[RPBE//rev-vdW-DF2] the reaction Ru(dmbd)(CO)3* → Ru(CO)3* + dmbd* on Ru(10-15) precovered with 5.9 O per nm², 1.69 nm² cell, dmbd: 2,3-dimethylbutadiene (remark: the layer rearranges into a higher form than its reference, and a lower one may exist; the search may have missed a lower arrangement of the layer; a lower path, on which other bonds change too, may exist; DFT didn't follow the whole path): activation barrier from the adsorbed reactant = 0.87 eV, energy of the transition state relative to the gas-phase reactant = 0.63 eV
[r2SCAN meta-GGA] Ti atom dissolved interstitially in amorphous LaAlO3, charge state 0, averaged over the lowest-energy site in each cell (remark: a learned potential made the glass; charge or spin leaves the guest in some cells): Bader charge of Ti = 1.38 e, net spin moment = 2 μB
[r2SCAN+rVV10//rev-vdW-DF2] N2H4/Rh(111) with 1.9 EtCp nm⁻² preadsorbed, slab area 1.57 × 10⁻¹⁴ cm² per cell (remark: the same calculation in rev-vdW-DF2 missed its lab check on clean surfaces; the slab's lower magnetic state isn't used; the clean surface's cell may differ in width): change in adsorption energy from the clean surface (positive if weaker) = 0.56 eV
[RPBE on r2SCAN geometries] TaN (space group P-62m), Ca migration by the vacancy mechanism, on Ta's site, paired with a vacancy of Ta (remark: not checked against measurements; activation energies built on it missed their lab check): migration barrier (within the (001) plane) = 3.53 eV, upper bound on the migration barrier (in all three dimensions) = 3.89 eV, top of the highest hop in which the guest moves (above the lowest guest-vacancy pair) = 1.40 eV
[r2SCAN meta-GGA] GaN (space group P63mc), ordered alloy with Sc on 1 of 8 Ga sites, wurtzite structure, neutral Ga7ScN8 cell of symmetry P3m1, in tension along [0001], other stresses relaxed: volume change (at 1% tensile strain) = 0.5 %, volume change (at 2.5% tensile strain) = 1.4 %, volume change (at 5% tensile strain) = 2.9 %, volume change (at 7.5% tensile strain) = 4.5 %, volume change (at 10% tensile strain) = 6.3 %, volume change (at 12.5% tensile strain) = 8.4 %
[HSE06 (partly with r2SCAN force constants) + T-matrix and Boltzmann transport] diamond-cubic Ge (space group Fd-3m), Te on Ge's site, neutral, 1e20 defects/cm³, 300 K, relaxation-time approximation (remark: the same calculation in r2SCAN missed its lab check; from a small supercell, whose images affect the defect strongly; the force constants are rough): phonon frequency (below which 50% of the heat is carried) = 0.98 THz, phonon mean free path (below which 50% of the heat is carried) = 900 nm
[r2SCAN meta-GGA] Mo (space group Im-3m, #229), ordered alloy formed by replacing 1 out of every 16 Mo atoms with Hf, neutral Mo15Hf supercell, space group Pm-3m, uniaxial tension along [100], transverse stresses relaxed: volume change (at 13.4% tensile strain) = 5.5 %, volume change (at 15% tensile strain) = 5.7 %, volume change (at 17.5% tensile strain) = 6.2 %
[RPBE//r2SCAN+rVV10] bare Pt(111) surface, reaction SiH2Cl2 → SiH2Cl* + Cl* (dissociative adsorption), slab model with a 1.07 nm² lateral cell (remark: not checked against measurements; its electronic state is in doubt): reaction energy (from the separated reactants to the product) = 0.18 eV
[B2GP-PLYP-D3(BJ)//ωB97X-D3(BJ)] the gas-phase dissociative ionization e⁻ + SeCl(NEt2) → SeCl⁺ + NEt2 + 2 e⁻ (remark: not checked against measurements): thermochemical threshold energy at 0 K = 11.63 eV
[DFT (PBEsol)] ZnO:S (wurtzite, 4.17% of anion sites substituted), zero stress, Zn48O46S2 supercell, lowest-energy unconstrained polarization switching path found for 48 formula units (remark: not checked against measurements): switching barrier = 56.2 meV per formula unit
[r2SCAN meta-GGA] (Ca, W):HfO2, antipolar orthorhombic Pbca, Ca/(all cations) = 6.25%, W/(all cations) = 6.25%, fully relaxed Hf28Ca2W2O64 supercell, one special quasi-random structure (remark: not checked against measurements): energy relative to the polar Pca21 phase = -13.3 meV per formula unit
[rev-vdW-DF2] (101) surface of α-cristobalite SiO2 with 4.9 Q³ silanols/nm², band of the torsion of OH bonded to Si (one mode per cell) at the reacting site before the step Hf-O-H* + GaMe3 → Hf-O-GaMe2* + CH4 (earlier: HfCl4 binds at O-H and loses Cl as HCl, then H2O replaces the grafted group's Cl with OH, releasing HCl (three times)), computational cell 1.6 nm² in area (remark: such values missed their lab check in r2SCAN+rVV10): harmonic wavenumber = 798 cm-1
[DD-RSH-CAM] ordered Sc0.125Al0.875N (space group Cm, #8), Ce-for-Sc substitution, alloy with an ordered atomic arrangement (remark: less sure for a partly filled d or f shell; not checked against measurements): transition level above valence band (+1/0) = 3.55 eV, transition level below conduction band (+1/0) = 2.45 eV
[HSE06 hybrid DFT] CaF2 (space group Fm-3m, #225), Cr diffusing interstitially, path: the lowest for long-range travel, charge +1 (remark: depends on the cell's size; the supercell may bias an open shell's anisotropy; not checked against measurements): lowest principal value of the saddle's elastic dipole less the ground state's orientation average (positive if it expands the crystal) = 0.0 eV, middle principal value of the saddle's elastic dipole less the ground state's orientation average (positive if it expands the crystal) = 8.5 eV, highest principal value of the saddle's elastic dipole less the ground state's orientation average (positive if it expands the crystal) = 14.6 eV
[r2SCAN meta-GGA] amorphous In-Ga-Zn oxide (In:Ga:Zn = 3:1:2), O atom (bonded to 2 In and 1 Ga; 2.60 Å from the defect) at an O vacancy with one H 3.3 Å away (charge -1; as H on metal; the missing O was bonded to 3 In and 1 Zn; the metals nearest to the vacant site are In at 1.7 Å, In at 2.1 Å, In at 2.5 Å, In at 2.7 Å and Zn at 3.7 Å) (remark: such values missed their lab check; a learned potential made the glass; it may ionize in a larger cell; metals trap two of the electrons, and in HSE06 such forms are almost never as stable as charge +1): quadrupole coupling C_Q of ¹⁷O = 5.09 MHz, field-gradient asymmetry η = 0.24
[r2SCAN on HSE06 geometries] α-quartz GeO2, P–Hf defect pair (P_Ge–Hf_Ge), charge 0, spin 1/2, about C1 symmetry, nucleus: P with 4 O at 1.53 to 1.56 Å, part of the defect, 3.55 Å from the atom with the most spin (remark: this charge is never the stable one): net spin on the atom (in its Voronoi cell) = 0.002 electrons
[RPBE on r2SCAN geometries] Ti2AlN (space group P63/mmc, #194), In-for-N substitution (remark: not checked against measurements): solution energy (against bulk In and N2) = 9.83 eV
[LAK on r2SCAN geometries] amorphous In-Zn oxide (In:Zn = 2:1), O atom (bonded to 3 In and 1 Zn at 2.03 to 2.21 Å), defect-free, quenched sample 3 (remark: such values missed their lab check; a learned potential made the glass): quadrupole coupling C_Q of ¹⁷O = -2.33 MHz
[r2SCAN-D4//ωB97X-D3(BJ)] the gas-phase dissociative ionization e⁻ + GeCl3(hfac) → GeCl3 + hfac⁺ (rearranged) + 2 e⁻, hfac: hexafluoroacetylacetonato (remark: not checked against measurements): thermochemical threshold energy at 0 K = 12.79 eV
[r2SCAN meta-GGA] amorphous Ga-Zn oxide (Ga:Zn = 5:1), O atom (bonded to 3 Ga; 3.23 Å from the defect) at an O vacancy holding one H (charge -1; as H on metal; the missing O was bonded to 2 Ga and 2 Zn; nearest metals Zn at 1.6 Å, Ga at 1.8 Å, Ga at 2.1 Å, Zn at 2.2 Å and Ga at 3.2 Å) (remark: not checked against measurements; a learned potential made the glass; metals trap two of the electrons; without the cell's charged background, about 0.2 eV higher per unit of positive charge; with the core hole its sign may differ): initial-state O 1s binding-energy shift (relative to its element's mean in the defect-free film) = -0.28 eV, initial-state O 1s binding-energy shift (relative to the same atom without the defect) = -0.19 eV
[G0W0@ωB97X-D3(BJ)//ωB97X-D3(BJ)] gaseous NMe3, name: trimethylamine: binding energy of occupied level 7 (counted from the highest, with levels of like energy grouped) = 19.8 eV
[HSE06 + one-dimensional multiphonon theory] baddeleyite (ZrO2), La-for-Zr substitution, overall spin moment 3 μB when the defect charge is +2, 2 μB when it is +1 (remark: the same atoms are lower as another defect; the host also self-traps holes; from an extrapolated curve; such values missed their lab check badly, and real capture can be far faster): direct multiphonon capture cross-section at 300 K (hole capture at charge +1) = 1.9e-18 cm², direct multiphonon capture cross-section at 150 K (hole capture at charge +1) = 4e-20 cm², direct multiphonon capture cross-section at 450 K (hole capture at charge +1) = 1.3e-17 cm², direct multiphonon capture coefficient at 300 K (hole capture at charge +1) = 1.2e-11 cm³/s, activation energy of the capture cross-section near 300 K (hole capture at charge +1) = 0.13 eV
[HSE06 hybrid DFT] bixbyite In2O3 (space group Ia-3), Cd on In's site, on the In site with 6 O neighbours at a mean 2.19 Å, net spin 1 μB at charge 0 and 0 μB at charge -1: mass-weighted displacement ΔQ between the charge states (0/-1) = 1.51 amu^½ Å, largest displacement of an atom between the charge states (0/-1) = 0.10 Å
[LAK on r2SCAN geometries] heavily B-doped Si3Ge (P-4m2) with 0.521% substitution on the Si sublattice (1.9×10²⁰ cm⁻³), ordered alloy, neutral dopants in periodic images, 4 Si neighbours, cell of undoped host at r2SCAN, -42m, no SOC (remark: not checked against measurements; another form is close in energy, and other methods may prefer it): dopant scattering potential for holes (rms matrix element times cell volume, between states 0.40 Å⁻¹ apart and 0.08 eV from the band edge) = 100 eV Å³
[DFT-LDA] monolayer SnSSe on monolayer ZrSe2, Se-Sn-S from the bottom, in the stacking halfway between AbC AbC and AbC BcA, anion positions in capital letters, lowest plane first, strained to remove the lattice mismatch (remark: not checked against measurements; rough, as the gap is nearly or fully closed): energy relative to AbC AbC stacking = 29.99 meV per unit cell, interlayer spacing between the facing atomic planes = 2.977 Å, electrostatic potential step (vacuum above minus below) = -281.5 mV
[DD-RSH-CAM] cubic Sc2O3, Mg-for-Sc substitution, 24d site, 6-fold O coordination, mean distance 2.12 Å (remark: this charge state isn't settled): distance from the Mg atom to its nearest neighbour, O (charge +3) = 2.02 Å, displacement of the Mg atom from the lattice site (charge +3) = 0.21 Å
[DD-r2SCAN] 3C-SiC (space group F-43m), Fe on Si's site, net spin 4 μB at charge 0 and 5 μB at charge -1: mass-weighted displacement ΔQ between the charge states (0/-1) = 0.62 amu^½ Å, largest displacement of an atom between the charge states (0/-1) = 0.05 Å
[CCSD(T)//ωB97X-D3(BJ)] gas-phase ligand-exchange reaction WOF4 + Al(C2H5)3 → WO(C2H5)F3 + Al(C2H5)2F (remark: not checked against measurements): reaction enthalpy at 298 K = -84.0 kJ/mol
[LAK on r2SCAN geometries] amorphous In-Ga-Zn-O (In:Ga:Zn = 1:2:1), Ga atom (bonded to 4 O; 3.49 Å from the defect) at an O vacancy holding two H (charge +2; as one H on metal and a hydroxyl; the missing O was bonded to 2 In, 1 Ga and 1 Zn; nearest metals Zn at 2.0 Å, In at 2.2 Å, In at 2.3 Å, Ga at 2.5 Å and In at 3.4 Å) (remark: such values missed their lab check; a learned potential made the glass): quadrupole coupling C_Q of ⁷¹Ga = 5.8 MHz
[rev-vdW-DF2 with HSE06 band edges] cristobalite-like GeSe2 (space group I-42d, #122), Er-for-Ge substitution, atoms exchanged with reservoirs of the pure elements (remark: not converged with the cell's size; the guest's 4f shell is frozen; not checked against measurements): formation energy with Fermi level in mid gap = -2.30 eV, most stable charge with Fermi level in mid gap = -1 e
[r2SCAN meta-GGA] tetragonal SrTiO3 (space group I4/mcm), Co on Ti's site, net spin 2 μB at charge +1 and 1 μB at charge 0 (remark: the same atoms are lower as another defect; the spin is unsure; depends on the cell's size; may include a distortion of the host itself; from an extrapolated curve; such barriers missed their lab check, and real ones can be far lower): classical capture barrier from the configuration-coordinate curves (electron capture at charge +1) = 0.54 eV, Marcus capture barrier (electron capture at charge +1) = 0.58 eV, Marcus capture barrier (hole capture at charge 0) = 0.08 eV
[rev-vdW-DF2] the reaction SiH3N(CH3)2* → N(CH3)2* + SiH3* on Si-terminated NbSi2(10-12) precovered with 3.9 N(CH3)2 per nm², 1.53 nm² cell (remark: this method missed its lab check on clean surfaces' barriers; the layer rearranges into a higher form than its reference, and a lower one may exist; the barrier may be far too high, as the top wasn't joined to the reactant; a lower path, on which other bonds change too, may exist; no saddle, as the path falls straight to the products): energy of the proposed path's top relative to the gas-phase reactant = 0.78 eV